Calculated properties

| Compound | Space group | Case | Functional | Mean distance from Si to 3 O neighbours (for the defect's Si) [Å] | Mean distance from N to 2 O neighbours (for the defect's N) [Å] |
|---|---|---|---|---|---|
| rhombohedral LaAlO3 | R-3c | N on O's site next to Si on Al's site, charge +4, C1 symmetry | HSE06 at r2SCAN's lattice | 1.600 | 1.431 |